{"formula": "MgCd2ZnS4", "sg": "Pmm2", "xc": "DFT-PBEsol", "lowest optical phonon at the zone centre (negative if imaginary) [cm⁻¹]": 49.13, "mean electronic relative permittivity": 5.625, "mean lattice thermal conductivity at 300 K [W/(m K)]": 9.739, "mean lattice thermal conductivity at 300 K with a single isotope of each element [W/(m K)]": 10.11, "long-wavelength refractive index (mean over directions)": 2.372}
{"formula": "rhombohedral Ga3Al4P6As", "sg": "#160", "xc": "DFT (r2SCAN)", "lowest optical phonon at the zone centre (negative if imaginary) [cm⁻¹]": 44.00, "mean lattice thermal conductivity at 300 K [W/(m K)]": 39.94, "lattice thermal conductivity across the c axis at 300 K [W/(m K)]": 47.88, "lattice thermal conductivity along the c axis at 300 K [W/(m K)]": 24.06, "mean lattice thermal conductivity at 300 K with a single isotope of each element [W/(m K)]": 40.74}
{"formula": "orthorhombic RbKAlF5", "sg": "#47", "xc": "DFT-PBEsol", "lowest optical phonon at the zone centre (negative if imaginary) [cm⁻¹]": 70.75, "mean electronic relative permittivity": 1.911, "long-wavelength refractive index (mean over directions)": 1.383}
{"formula": "trigonal RbPtO6Br", "sg": "#149", "xc": "DFT (r2SCAN)", "lowest optical phonon at the zone centre (negative if imaginary) [cm⁻¹]": 67.48, "mean electronic relative permittivity": 4.572, "long-wavelength refractive index (mean over directions)": 2.138}
{"formula": "tetragonal Mg3BN3 (magnesium boron nitride)", "sg": "#123", "xc": "DFT-PBEsol", "lowest optical phonon at the zone centre (negative if imaginary) [cm⁻¹]": 145.3}
{"formula": "CsSrInCl6", "sg": "P312", "xc": "PET-MAD-S 1.6 (machine-learned potential)", "lowest optical phonon at the zone centre (negative if imaginary) [cm⁻¹]": 13.67}
{"formula": "tetragonal HfSc2Au", "sg": "#123", "xc": "HISS", "lowest optical phonon at the zone centre (negative if imaginary) [cm⁻¹]": 77.76}
{"formula": "tetragonal LiZn2ScSe4", "sg": "#121", "case": "in the unit cell of LiZn2GaSe4", "xc": "DFT-PBEsol", "lowest optical phonon at the zone centre (negative if imaginary) [cm⁻¹]": 54.93}
{"formula": "rhombohedral Mo2Ti3Mn", "sg": "#166", "xc": "SevenNet-l3i5 (machine-learned potential)", "lowest optical phonon at the zone centre (negative if imaginary) [cm⁻¹]": 84.03}
{"formula": "rhombohedral CsKGaInCl6", "sg": "#146", "xc": "DFT-PBEsol", "lowest optical phonon at the zone centre (negative if imaginary) [cm⁻¹]": 37.64, "mean electronic relative permittivity": 4.099, "long-wavelength refractive index (mean over directions)": 2.025}
{"formula": "tetragonal WCo2Ni", "sg": "#139", "xc": "hybrid DFT (HSE06)", "lowest optical phonon at the zone centre (negative if imaginary) [cm⁻¹]": 159.3}
{"formula": "monoclinic Au3PSSe3", "sg": "#8", "xc": "PET-OMat-S (machine-learned potential)", "lowest optical phonon at the zone centre (negative if imaginary) [cm⁻¹]": 31.63}
{"formula": "La2HfZrO7", "sg": "Cm", "case": "at 10 GPa", "xc": "DFT-PBEsol", "lowest optical phonon at the zone centre (negative if imaginary) [cm⁻¹]": 103.1, "mean electronic relative permittivity": 5.322, "long-wavelength refractive index (mean over directions)": 2.307}
{"formula": "monoclinic Ag2PbI4", "sg": "#12", "xc": "DFT (r2SCAN)", "lowest optical phonon at the zone centre (negative if imaginary) [cm⁻¹]": 15.29, "mean electronic relative permittivity": 5.232, "long-wavelength refractive index (mean over directions)": 2.287}
{"formula": "cubic LiTlC", "sg": "#216", "xc": "WC", "lowest optical phonon at the zone centre (negative if imaginary) [cm⁻¹]": 317.9}
{"formula": "cubic GaAg3", "sg": "#221", "xc": "rVV10", "lowest optical phonon at the zone centre (negative if imaginary) [cm⁻¹]": 80.35}
{"formula": "chalcopyrite cadmium tin arsenide", "sg": "#122", "case": "under biaxial strain of +1.6% in the (110) plane", "xc": "DFT-PBEsol", "lowest optical phonon at the zone centre (negative if imaginary) [cm⁻¹]": 42.68}
{"formula": "trigonal Ba3SrNb2O9", "sg": "#164", "xc": "DFT-PBEsol", "lowest optical phonon at the zone centre (negative if imaginary) [cm⁻¹]": -106.4, "mean electronic relative permittivity": 4.580, "long-wavelength refractive index (mean over directions)": 2.140, "birefringence (extraordinary less ordinary index)": -0.109}
{"formula": "K2HSBr", "sg": "P21/m", "xc": "DFT (r2SCAN)", "lowest optical phonon at the zone centre (negative if imaginary) [cm⁻¹]": 45.97, "mean electronic relative permittivity": 2.560, "long-wavelength refractive index (mean over directions)": 1.600}
{"formula": "Au2Br3Cl", "sg": "Pm", "case": "at 4 GPa", "xc": "rVV10", "lowest optical phonon at the zone centre (negative if imaginary) [cm⁻¹]": 41.59}
{"formula": "trigonal BaMgAg2In2", "sg": "#164", "xc": "HISS", "lowest optical phonon at the zone centre (negative if imaginary) [cm⁻¹]": 46.77}
{"formula": "NbAs", "sg": "I41md", "case": "+3.6% shear strain between [100] and [001]", "xc": "PET-MAD-S 1.6 (machine-learned potential)", "lowest optical phonon at the zone centre (negative if imaginary) [cm⁻¹]": 145.7}
{"formula": "fct iron platinum", "case": "in the unit cell of RuPt", "xc": "hybrid DFT (HSE06)", "lowest optical phonon at the zone centre (negative if imaginary) [cm⁻¹]": 156.7}
{"formula": "AsFCl2", "sg": "Cm", "xc": "r²SCAN+D3(BJ)", "remark": "doubtful: it relaxed to a cell whose proportions differ from the given one's by over 8%", "lowest optical phonon at the zone centre (negative if imaginary) [cm⁻¹]": 58.17}